Simulation summary

crystal; space group; theory; calculated band gap [eV]
Zn2MgP2; P-3m1, #164; WC; 0.4